ScLuH2Br4 in P-3m1, trigonal, (2+2) SL / PET-OMAD-S+D3(BJ) (machine-learned potential) / ΔE_f -1.60 eV per atom
Nb4ZrHfN2 in P4mm, tetragonal, (1+1) SL / PET-OMAD-S (machine-learned potential) / ΔE_f -0.93 eV per atom
Cu2Au in Cmcm, orthorhombic / PBEsol / ΔE_f -0.04 eV per atom
BiTaZr2 in P4/mmm, tetragonal / PET-MAD-S 1.6 (machine-learned potential) / ΔE_f -0.19 eV per atom